DFT results

Compound & Case & Functional & Remark & Result \\
\hline
free-standing (110) film of zinc blende ZnO (F-43m) that is 10 cation layers thick & indexed using lattice parameters 4.5, 4.5 and 4.5 Å, 2×2 simulation cell, 6 H2O per 58 Å² added to each of the two surfaces & r²SCAN+rVV10 & not checked against measurements & ⟨d_bond⟩ in cation layer 1 from the surface (both faces averaged) 2.058 angstrom; ⟨d_bond⟩ in cation layer 2 from the surface (both faces averaged) 1.967 angstrom; ⟨d_bond⟩ in cation layer 3 from the surface (both faces averaged) 1.970 angstrom; ⟨d_bond⟩ in cation layer 4 from the surface (both faces averaged) 1.967 angstrom; ⟨d_bond⟩ in cation layer 5 from the surface (both faces averaged) 1.968 angstrom \\
a free-standing (10-10) film of 3 cation layers cut from α (corundum, R-3c) Ga2O3 & indexed on a 5.0 × 5.0 × 13.4 Å cell, bare & r²SCAN+rVV10 & not checked against measurements; the film left that phase as it relaxed, and what it became depends on the search & average bond length d_avg in cation layer 1 counted from the side where the vacuum level is higher 1.848 angstrom; average bond length d_avg in cation layer 2 counted from the side where the vacuum level is higher 1.873 angstrom; average bond length d_avg in cation layer 3 counted from the side where the vacuum level is higher 1.859 angstrom \\
a free-standing (010) film of 5 cation layers cut from monoclinic (P21/c) ZrO2 & bare & r²SCAN+rVV10 & not checked against measurements & ⟨d_bond⟩ in cation layer 1 from the surface (both faces averaged) 2.092 angstrom; ⟨d_bond⟩ in cation layer 2 from the surface (both faces averaged) 2.143 angstrom; ⟨d_bond⟩ in cation layer 3 from the surface (both faces averaged) 2.139 angstrom \\
freestanding polar orthorhombic (Pmn2_1) HfO2 (011) slab with 5 cation layers & indexed on a 3.4 × 5.1 × 3.8 Å cell, with 2 × (O replaced by 2 F) on each face per 43 Å² cell, faces named by its polarization as cut & r²SCAN+rVV10 & not checked against measurements; the film left that phase as it relaxed, and what it became depends on the search & average bond length in cation layer 1 from the positive polar surface 2.111 angstrom; average bond length in cation layer 2 from the positive polar surface 2.127 angstrom; average bond length in cation layer 3 from the positive polar surface 2.126 angstrom; average bond length in cation layer 4 from the positive polar surface 2.127 angstrom; average bond length in cation layer 5 from the positive polar surface 2.111 angstrom \\
(110) slab in vacuum with 10 cation layers cleaved from bulk rock-salt GaN (space group Fm-3m) & (2×2) cell, 5 H2O(ads)/50 Å² on each side & r²SCAN+rVV10 & not checked against measurements & ⟨d_bond⟩ in cation layer 1 from the surface (both faces averaged) 1.968 angstrom; ⟨d_bond⟩ in cation layer 2 from the surface (both faces averaged) 2.022 angstrom; ⟨d_bond⟩ in cation layer 3 from the surface (both faces averaged) 2.090 angstrom; ⟨d_bond⟩ in cation layer 4 from the surface (both faces averaged) 2.100 angstrom; ⟨d_bond⟩ in cation layer 5 from the surface (both faces averaged) 2.107 angstrom \\
a free-standing (100) film of 6 cation layers cut from α-PbO2-type (Pbcn) TiO2 & indexed on a 4.5 × 5.5 × 4.9 Å cell, with 1 HF taken up on each face per 27 Å² cell & r²SCAN+rVV10 & not checked against measurements & ⟨d_bond⟩ in cation layer 1 from the surface (both faces averaged) 1.882 angstrom; ⟨d_bond⟩ in cation layer 2 from the surface (both faces averaged) 1.940 angstrom; ⟨d_bond⟩ in cation layer 3 from the surface (both faces averaged) 1.943 angstrom \\
substrate-free Hf0.5Zr0.5O2 film 6 cation layers thick, cut parallel to the (010) plane of the antipolar Pbca crystal & 10.0 × 5.2 × 5.1 Å cell setting, Hf/Zr ordered in alternate layers, 2 O removed per 51 Å² of each surface and 2 F added per atom removed & r²SCAN+rVV10 & not checked against measurements & average bond length d_avg in cation layer 1 counted from the side where the vacuum level is higher 2.088 angstrom; average bond length d_avg in cation layer 2 counted from the side where the vacuum level is higher 2.141 angstrom; average bond length d_avg in cation layer 3 counted from the side where the vacuum level is higher 2.141 angstrom; average bond length d_avg in cation layer 4 counted from the side where the vacuum level is higher 2.141 angstrom; average bond length d_avg in cation layer 5 counted from the side where the vacuum level is higher 2.140 angstrom; average bond length d_avg in cation layer 6 counted from the side where the vacuum level is higher 2.087 angstrom \\
a free-standing (111) film of 5 cation layers cut from cubic (fluorite, Fm-3m) CeO2 & with 1 × (3 O replaced by 2 N) on each face per 51 Å² cell & r²SCAN+rVV10 & not checked against measurements & ⟨d_bond⟩ in cation layer 1 from the surface (both faces averaged) 2.284 angstrom; ⟨d_bond⟩ in cation layer 2 from the surface (both faces averaged) 2.365 angstrom; ⟨d_bond⟩ in cation layer 3 from the surface (both faces averaged) 2.350 angstrom \\